[HSE] KHBr2 [I4/mcm]: elastic constant C44 = 4.21 GPa, Poisson's ratio (Hill average) = 0.272, longitudinal speed of sound in a polycrystal = 2.630 km/s, transverse speed of sound in a polycrystal = 1.471 km/s, elastic Debye temperature = 158.9 K
[MEAM (force field)] Cr3Fe [R-3m]: elastic constant C44 = 87.48 GPa, Poisson's ratio (Hill average) = 0.288, longitudinal speed of sound in a polycrystal = 6.674 km/s, transverse speed of sound in a polycrystal = 3.642 km/s, elastic Debye temperature = 530.3 K
[PET-OMat-S (machine-learned potential)] Co3NiAl3 [R3m]: elastic constant C44 = 70.00 GPa, Poisson's ratio (Hill average) = 0.296, longitudinal speed of sound in a polycrystal = 6.104 km/s, transverse speed of sound in a polycrystal = 3.284 km/s, elastic Debye temperature = 471.7 K
[EAM (force field)] Co2Ag3Cu3 [R-3m]: elastic constant C44 = 34.19 GPa, Poisson's ratio (Hill average) = 0.367
[PET-MAD-S 1.6 (machine-learned potential)] CdHg2Zn2Se5 [R3m]: elastic constant C44 = 16.05 GPa, Poisson's ratio (Hill average) = 0.341, longitudinal speed of sound in a polycrystal = 3.413 km/s, transverse speed of sound in a polycrystal = 1.675 km/s, elastic Debye temperature = 187.4 K
[EAM (force field)] FePt2Au [R-3m]: elastic constant C44 = 34.94 GPa, Poisson's ratio (Hill average) = 0.400, longitudinal speed of sound in a polycrystal = 3.823 km/s, transverse speed of sound in a polycrystal = 1.558 km/s, elastic Debye temperature = 216.0 K
[PET-OMat-S (machine-learned potential)] SnSi3C [R3m]: elastic constant C44 = 38.26 GPa, Poisson's ratio (Hill average) = 0.284, Vickers hardness (empirical estimate) = 6.356 GPa, longitudinal speed of sound in a polycrystal = 6.053 km/s, transverse speed of sound in a polycrystal = 3.323 km/s, elastic Debye temperature = 415.3 K
[MACE-MPA-0 (machine-learned potential)] Ru5Co4Ni [P4/m]: elastic constant C44 = 180.6 GPa, highest zone-centre vibration of the computed cell = 215.4 cm⁻¹, Poisson's ratio (Hill average) = 0.273, longitudinal speed of sound in a polycrystal = 6.482 km/s, transverse speed of sound in a polycrystal = 3.624 km/s, elastic Debye temperature = 518.8 K
[SevenNet-l3i5 (machine-learned potential)] Ba5Sr4Mg [P4/mmm]: elastic constant C44 = 9.70 GPa, Poisson's ratio (Hill average) = 0.297, longitudinal speed of sound in a polycrystal = 2.507 km/s, transverse speed of sound in a polycrystal = 1.346 km/s, elastic Debye temperature = 116.0 K
[PET-OMat-S (machine-learned potential)] Nb4VRu [P4/mmm]: elastic constant C44 = 26.93 GPa, Poisson's ratio (Hill average) = 0.402, longitudinal speed of sound in a polycrystal = 5.322 km/s, transverse speed of sound in a polycrystal = 2.157 km/s, elastic Debye temperature = 284.0 K
[PET-OMAD-S (machine-learned potential)] Hf4Ru3Ir [I4/mmm]: elastic constant C44 = 84.34 GPa, Poisson's ratio (Hill average) = 0.323, longitudinal speed of sound in a polycrystal = 4.505 km/s, transverse speed of sound in a polycrystal = 2.305 km/s, elastic Debye temperature = 301.1 K
[PET-OMAD-S (machine-learned potential)] MgCdZnSe3 [P3m1]: elastic constant C44 = 13.92 GPa, Poisson's ratio (Hill average) = 0.354, longitudinal speed of sound in a polycrystal = 3.957 km/s, transverse speed of sound in a polycrystal = 1.880 km/s, elastic Debye temperature = 213.9 K
[PET-OMat-S (machine-learned potential)] Ti2Rh3Cu [P-3m1]: elastic constant C44 = 43.46 GPa, Poisson's ratio (Hill average) = 0.382, longitudinal speed of sound in a polycrystal = 5.225 km/s, transverse speed of sound in a polycrystal = 2.286 km/s, elastic Debye temperature = 317.0 K
[PET-OMat-S (machine-learned potential)] TaNiGa [I4mm]: elastic constant C44 = 105.4 GPa, Poisson's ratio (Hill average) = 0.344, longitudinal speed of sound in a polycrystal = 4.651 km/s, transverse speed of sound in a polycrystal = 2.270 km/s, elastic Debye temperature = 312.8 K
[SevenNet-0 (machine-learned potential)] Ir8Ni [I4/mmm]: elastic constant C44 = 90.94 GPa, Poisson's ratio (Hill average) = 0.401, longitudinal speed of sound in a polycrystal = 4.429 km/s, transverse speed of sound in a polycrystal = 1.798 km/s, elastic Debye temperature = 250.3 K
[SevenNet-0 (machine-learned potential)] Ti2VGe2 [P4/mbm]: elastic constant C44 = 49.18 GPa, Poisson's ratio (Hill average) = 0.371, longitudinal speed of sound in a polycrystal = 5.310 km/s, transverse speed of sound in a polycrystal = 2.403 km/s, elastic Debye temperature = 322.5 K
[PET-OMAD-S+D3(BJ) (machine-learned potential)] GeGaSbSe [P3m1] (remark: doubtful: it relaxed to a cell whose proportions differ from the given one's by over 8%): elastic constant C44 = 25.31 GPa, Poisson's ratio (Hill average) = 0.244
[PET-MAD-S 1.6 (machine-learned potential)] CsSrSbBr6 [P312]: elastic constant C44 = 5.40 GPa, Poisson's ratio (Hill average) = 0.369, longitudinal speed of sound in a polycrystal = 2.139 km/s, transverse speed of sound in a polycrystal = 0.974 km/s, elastic Debye temperature = 92.05 K
[EAM (force field)] Fe2Co3Pt5 [P4/mmm]: elastic constant C44 = 93.95 GPa, Poisson's ratio (Hill average) = 0.373, longitudinal speed of sound in a polycrystal = 4.345 km/s, transverse speed of sound in a polycrystal = 1.953 km/s, elastic Debye temperature = 280.0 K
[HSE06+D3(BJ)] 1T-platinum(IV) sulfide [P-3m1]: elastic constant C44 = 55.09 GPa, Poisson's ratio (Hill average) = 0.179
[MEAM (force field)] CoCu [P4/nmm]: elastic constant C44 = 71.62 GPa, Poisson's ratio (Hill average) = 0.325, longitudinal speed of sound in a polycrystal = 5.145 km/s, transverse speed of sound in a polycrystal = 2.619 km/s, elastic Debye temperature = 386.2 K
[GGA-PBEsol] Pb4SSe2Te [P4/mmm]: elastic constant C44 = 15.47 GPa, Poisson's ratio (Hill average) = 0.270, longitudinal speed of sound in a polycrystal = 3.301 km/s, transverse speed of sound in a polycrystal = 1.853 km/s, elastic Debye temperature = 199.8 K
[SevenNet-0 (machine-learned potential)] ScRh2Pt [P4/mmm]: elastic constant C44 = 47.45 GPa, Poisson's ratio (Hill average) = 0.379
[PET-OMat-S (machine-learned potential)] galena (PbS) [Fm-3m]: elastic constant C44 = 41.07 GPa, Poisson's ratio (Hill average) = 0.272, longitudinal speed of sound in a polycrystal = 3.384 km/s, transverse speed of sound in a polycrystal = 1.893 km/s, elastic Debye temperature = 209.0 K; vs measured: C44 24.8 GPa (300 K), Poisson's ratio 0.28 (300 K, ultrasonic pulse-echo), longitudinal speed of sound 3460 m/s (NaCl type), transverse speed of sound 1910 m/s, or 1.91 km/s (NaCl type), Debye temperature 227 K (cubic, single crystal)